Crystal & Space group & System & Method & Remark & Result \\
\hline
amorphous oxide with a metal composition of In:Ga:Zn = 5:1:6 & - & O atom (bonded to 2 In and 2 Zn; 2.90 Å from the defect) at interstitial H (charge +1; as a hydroxyl; nearest metals Zn at 2.3 Å, Zn at 2.5 Å, In at 2.5 Å, In at 2.7 Å and In at 2.9 Å) & r2SCAN & not checked against measurements; a learned potential made the glass; without the cell's charged background, about 0.2 eV higher per unit of positive charge; with the core hole its sign may differ & initial-state O 1s core-level binding energy shift relative to the O average in the defect-free film 0.23 eV; initial-state chemical shift of the O 1s XPS binding energy from the same atom's defect-free value 0.17 eV \\
the gas-phase insertion Ti(CH3)Cl3 + SiH2 → Ti(SiH2CH3)Cl3 & - & - & ωB97X-D3(BJ) & - & Hirshfeld charge on Ti in the product 0.34 e; Hirshfeld charge on Si in the product 0.22 e \\
formation of F* and P* from PF* on the Si-terminated IrSi(011) slab (bulk lattice parameters b < a < c) & - & - & rev-vdW-DF2 & not checked against measurements & ΔE of reaction with adsorbates at infinite separation -0.85 eV \\
aqueous cleavage of the Si-O bond of SiH-O at a corner of the cage Si4O6, whose other corners bear H (a cluster model of hydrogen silsesquioxane) by water & - & 3 further explicit waters, in pure water, associative path & r2SCAN-D4/SMD//B3LYP-D4 & this method missed its lab check & activation free energy at 25 °C (largest rise from the reactants or any earlier minimum) 39.2 kJ mol⁻¹; log10(k$_{Eyring}$/s⁻¹) per bond at 25 °C in pure water 5.9 \\
interstitial O in the subsurface of Si-terminated tetragonal WSi$_{2}$(112) & - & the most weakly bound atom of an adsorbed layer of 4.8 O atoms/nm² (4 per cell), with the others left on the surface, most stable site 2.15 to 4.3 Å deep & rev-vdW-DF2 & this method missed its lab check on pure metals & energy referenced to oxygen adsorbed on the surface 4.05 eV \\
amorphous MoO$_{3}$ surface bearing 4.1 OH groups per square nanometer, a model of the native oxide on Mo metal & - & reaction HfCp2Me2 → Hf(C5H5)2Me* + Me* (HfCp2Me2 = bis(cyclopentadienyl)dimethylhafnium), 1.46 nm² cell, gas at 10 Pa & transition-state theory on HSE06-D3(BJ)//r2SCAN+rVV10 & r2SCAN+rVV10 missed its lab check on sticking probabilities; an upper limit; from a constrained structure, not a true saddle; one patch of a glass that a learned potential made; with estimated vibrations & log10(r$_{net}$ / s⁻¹) per site at 150 °C, competing reactions neglected -4.3; log10(r$_{net}$ / s⁻¹) per site at 250 °C, competing reactions neglected -3.8; log10(r$_{net}$ / s⁻¹) per site at 350 °C, competing reactions neglected -3.5; log10(r$_{net}$ / s⁻¹) per site at 450 °C, competing reactions neglected -3.3 \\
gas-phase ion-pair formation e⁻ + Nb(NtBu)(NEt2) → Nb(NEt2)⁺ (rearranged) + NtBu⁻ + e⁻ & - & - & PBE0-D3(BJ)//ωB97X-D3(BJ) & not checked against measurements; a ground state's spin is unsure & minimum energy thermochemically required for the reaction at 0 K 10.40 eV \\
hydrogen-terminated Si(111) surface & - & reaction AsH3(g) + H* → AsH2* + H2(g) (exchange with a surface group; the two bonds swap partners) at a surface Si atom, 1.15 nm² cell & transition-state theory on r2SCAN+rVV10 & not checked against measurements & log10 of the gas-surface reaction rate per available site (s⁻¹) at a reactant partial pressure of 1 Torr and 400 °C -10.4; log10 of the gas-surface reaction rate per available site (s⁻¹) at a reactant partial pressure of 1 Torr and 600 °C -7.2; log10 of the gas-surface reaction rate per available site (s⁻¹) at a reactant partial pressure of 1 Torr and 800 °C -5.2; log10 of the gas-surface reaction rate per available site (s⁻¹) at a reactant partial pressure of 1 Torr and 1000 °C -3.7 \\
AlH$_{2}$F adsorbed on the Ru (0001) facet & - & - & optB88-vdW//rev-vdW-DF2 & the same calculation in rev-vdW-DF2 missed its lab check on binding energies & harmonic-oscillator adsorption free energy at 10 Pa, 200 °C -2.11 eV; harmonic-oscillator adsorption free energy at 10 Pa, 300 °C -1.86 eV; harmonic-oscillator adsorption free energy at 10 Pa, 400 °C -1.61 eV \\
alpha-quartz SiO$_{2}$ & - & F atom occupying an O lattice site paired with the H interstitial (F$_\text{O}$–H$_\text{i}$), charge 0, atom: F with 1 Si at 1.59 Å, part of the defect & HSE06 ΔSCF on r2SCAN geometries & such values missed their lab check, which had only other elements & F 1s binding energy minus that of fluorine substituting for oxygen in charge state +1 -3.93 eV \\
aqueous-phase [Cu(C$_{2}$HO$_{4}$)(H$_{2}$O)$_{2}$] & - & roughly seesaw, singlet, ligand bound by 2 carboxyl O, protonated at carboxyl O; ligand, in any protonation state: oxalate & B3LYP-D4/C-PCM with no outer waters & - & min. Cu–O bond length (ligand carboxyl O) 1.975 angstrom; d$_{max}$(Cu–O_carboxyl) 2.501 angstrom; r$_{min}$(Cu–O$_{water}$) 2.003 angstrom; max. copper–water bond length r(Cu–O$_{w}$) 2.282 angstrom \\
gas-phase abstraction Ru(C2H5)Cp(CO)2 + CH3 → Ru(C2H4)Cp(CO)2 + CH4 & - & - & ωB97M-V//ωB97X-D3(BJ) & - & κ$_{Eckart}$ (highest TS, 100 °C) 7.8; κ$_{Eckart}$ (highest TS, 200 °C) 3.3; κ$_{Eckart}$ (highest TS, 300 °C) 2.2; κ$_{Eckart}$ (highest TS, 400 °C) 1.8 \\
4H-SiC & - & Fe atom occupying a Si lattice site (FeSi), 4H polytype, hexagonal (h) Si site, charge +1, 1 unpaired electron & r2SCAN & - & Fe self-force constant along the softest principal axis 19.5 eV/Å²; middle eigenvalue of the on-site force-constant matrix of Fe 19.6 eV/Å²; on-site spring constant k$_{max}$ of iron in the direction of greatest stiffness 24.3 eV/Å² \\
otherwise H-terminated GaN(0001) & - & reaction Cl* → Cl(g) (desorption of a radical) at a surface Ga atom, H on three top atoms in four, a neighbouring Ga bears H, 1.05 nm² cell & r2SCAN+rVV10 & not checked against measurements & ΔE$_{des}$ 4.68 eV \\
H$_{3}$PO$_{4}$ + SiF(OH)(OSiH$_{3}$)$_{2}$ = SiF(OH)(OSiH$_{3}$)(OP(O)(OH)$_{2}$) + SiH$_{3}$(OH) (aqueous, forward reaction) & - & undissociated molecules at 1 mol/L in pure water, no explicit solvent & ωB97M-V/SMD//B3LYP-D4 & checked against only a few measurements & Δ$_{r}$G(25 °C) 14.8 kJ mol⁻¹; ΔE$_{rxn}$ (electronic) 8.7 kJ mol⁻¹ \\
bare α-Al2O3(0001) & - & C atom (bonded to 3 H and Si; one of 3 alike) of intact adsorbed SiHMe3, coverage 0.73 per nm² & HSE06 ΔSCF on r2SCAN+rVV10 geometries & not checked against measurements; at best metastable, as a reacted form is lower & core-level C 1s binding-energy shift (relative to C bonded to 3 H and Si in gaseous SiHMe3) -0.31 eV \\
wurtzite AlN with Y on 8.33% of the cation sites, with the dopants filling adjacent basal planes in turn & - & stress-free, Al44Y4N48 cell, single domain & HSE06 & not checked against measurements & elastic tensor component C$_{11}$ 356 GPa; elastic tensor component C$_{12}$ 134 GPa; elastic tensor component C$_{13}$ 116 GPa; elastic tensor component C$_{33}$ 329 GPa; elastic tensor component C$_{44}$ 99 GPa \\
isolated neutral Ti–Mo atom pair & - & lowest electronic state found, relative to the separate atoms & scalar-relativistic PBE0 & not checked against measurements & interaction potential at an internuclear distance of 0.25 Å 9593.2 eV; interaction potential at an internuclear distance of 0.3 Å 6384.4 eV; interaction potential at an internuclear distance of 0.35 Å 4298.9 eV; interaction potential at an internuclear distance of 0.4 Å 2978.4 eV; interaction potential at an internuclear distance of 0.45 Å 2139.2 eV; interaction potential at an internuclear distance of 0.5 Å 1572.4 eV \\
thermally activated atomic layer deposition of Rh on rhodium (111) from (η⁵-C5H5)Rh(1,5-COD), O$_{2}$ and CH$_{3}$OH dosed in that order & - & doses: 10 Pa for 2 s then 100 Pa for 10 s then 100 Pa for 10 s, with 5 s purges, cod: 1,5-cyclooctadiene & a mean-field microkinetic model on rev-vdW-DF2 (worse than guessing on published processes) & this model missed its lab check; the model has no sink for the precursor's carbon, so any that stays limits growth; rests on which adsorbates are assumed to crowd each other; the precursor may go on decomposing, so the real window may end far lower; the film may be impure & lower limit of the ALD temperature window (scanned from 50 to 400 °C) 175 °C \\
the gas-phase dissociative electron attachment e⁻ + RuCl2Br2 → RuClBr2⁻ + Cl & - & - & CCSD(T)//ωB97X-D3(BJ) & not checked against measurements; a large triples correction & minimum energy thermochemically required for the reaction at 0 K -1.38 eV \\
cubic Ni & No. 225 & substitutional Os (Ni site) at the 1/2⟨110⟩ dislocation of edge character, Burgers vector 1/2⟨110⟩, line along ⟨112⟩, glide plane (111), one defect per 8.7 Å of line & RPBE & - & nearest-neighbor distance of Os in the bulk 2.53 angstrom; Löwdin partial charge of Os in bulk material -0.16 e; Hirshfeld magnetic moment of Os in the bulk 0.44 Bohr magnetons \\
Si-Si oxidation by H$_{2}$O$_{2}$(aq) at SiF$_{2}$-Si (edge of H-passivated Si10 cage, Si(100) cluster model) & - & 3 further explicit waters, etchant at 1 mol/L, multistep oxidation & PBE0-D3(BJ)/SMD//B3LYP-D4 & this method missed its lab check; the change with temperature is unreliable & log₁₀(k$_{TST}$/s⁻¹) per bond (80 °C, [etchant] = 1 M) 4.0 \\
Ti_Mo with an adjacent Se vacancy in freestanding single-layer 2H-MoSe$_{2}$ & - & - & r2SCAN+rVV10 & such values missed their lab check & (2-/1-) defect level above the top of the valence band 1.55 eV; (2-/1-) defect level below the bottom of the conduction band 0.02 eV; vacuum-aligned ε(-1/-2) -4.03 eV \\
the reaction CH3CC* → CH2CC* + H* on Al-terminated θ-CuAl2(001) & - & - & RPBE//rev-vdW-DF2 & not checked against measurements; the surface itself rearranges & ΔE of reaction with adsorbates at infinite separation 0.15 eV \\
the gas-phase reaction SnMe3(iPr-amd) → SnMe3 + iPr-amd & - & iPr-amd: N,N'-diisopropylacetamidinato & PBE0-D3(BJ) & - & shortest Sn-N bond length to the leaving ligand in the reactant 2.126 angstrom; maximum Sn-N distance to the leaving ligand in the reactant 2.541 angstrom; summed Wiberg-Mayer bond order to the departing ligand 0.81; Σq_Bader over the atoms of the leaving ligand, reactant state -0.59 e; D$_{e}$ to unrelaxed fragments 345 kJ mol⁻¹ \\
a-Al$_{2}$O$_{3}$/a-InGaZnO$_{4}$ interface with a nearby oxygen vacancy & - & 0.6 Å into the amorphous Al2O3 from interface 1, total charge +1, reaction: H in the O vacancy → the vacancy + H on a nearby anion & HSE06 + transition-state theory with a kT/h prefactor & one path at one site in one model; may include a change elsewhere in the stack; not checked against measurements & common logarithm of the forward rate coefficient in s⁻¹, with zero-point correction, at 125 °C -5.8; common logarithm of the forward rate coefficient in s⁻¹, with zero-point correction, at 400 °C 2.1 \\
Si–N bond scission by aqueous HF/H$_{3}$PO$_{4}$ in the SiN_x model cluster Si(NH$_{2}$)$_{2}$F-NHSiH$_{3}$ & - & 3 further explicit waters, etchant at 1 mol/L, its parts already together, associative path & ωB97M-V/SMD//B3LYP-D4 & this method missed its lab check; in ωB97M-V/SMD it lies below a neighboring minimum, so is no barrier from that side & G$_{rel}$ of the 2nd TS (H transfer, 25 °C, reference: reactants at infinite separation) -55.1 kJ mol⁻¹ \\
amorphous oxide of In and Ga in the atomic ratio 1:1 & - & O atom (bonded to 1 In and 2 Ga; 2.55 Å from the defect) at interstitial H (charge -1; as H on metal; nearest metals Ga at 1.7 Å, In at 2.0 Å, Ga at 2.7 Å, In at 3.3 Å and In at 3.3 Å) & r2SCAN & not checked against measurements; a learned potential made the glass; usually not the lowest form at this charge; without the cell's charged background, about 0.2 eV higher per unit of positive charge; with the core hole its sign may differ & initial-state O 1s core-level binding energy shift relative to the O average in the defect-free film 0.04 eV; initial-state chemical shift of the O 1s XPS binding energy from the same atom's defect-free value -0.51 eV \\
gas-phase dissociative electron attachment e⁻ + Mo(tBu)Cl5 → Mo(tBu)Cl4⁻ + Cl & - & - & B2GP-PLYP-D3(BJ)//ωB97X-D3(BJ) & not checked against measurements; the neutral has a lower form & minimum energy thermochemically required for the reaction at 0 K -1.82 eV \\
SiGe (F-43m) with Al on 0.926% of the Ge sites (2.2×10²⁰ cm⁻³) & - & ordered alloy, periodic array of neutral dopants, at the undoped r2SCAN lattice, no spin-orbit coupling & r2SCAN & not checked against measurements & number of free holes per dopant atom 1 \\
bare amorphous InGaZnO4 & - & C atom (bonded to 3 H and N; C-N 1.44 Å; one of 7 alike) of intact adsorbed Sn(NMe2)4, coverage 0.86 per nm² & r2SCAN ΔSCF on r2SCAN+rVV10 geometries & its lab check passed, but had no case like this; one small patch, and a learned potential made the glass & C 1s XPS peak position on a binding-energy scale zeroed at the adsorbate-free surface's vacuum level and calibrated with one measured line 291.49 eV \\
FE Hf$_{0.5}$Zr$_{0.5}$O$_{2}$(001) (Pca2_1) between Si-terminated CoSi$_{2}$(001) plates with no voltage across them & - & 8 cation planes thick, ordered alloy, fluorite-type CoSi2 strained to fit the film, abrupt single-domain model, polarization counted from cubic fluorite & LDA on r2SCAN+rVV10 geometries & the same calculation in HSE06 missed its lab check; the electrode is strained by up to 5.1% & E$_{C}$ − E$_{F}$ at the interface that the polarisation points away from 1.24 eV; electron barrier height for polarization directed toward the interface 1.17 eV; hole Schottky barrier height with polarization pointing away from the interface 2.73 eV; p-type Schottky barrier with polarisation pointing towards the interface 2.79 eV \\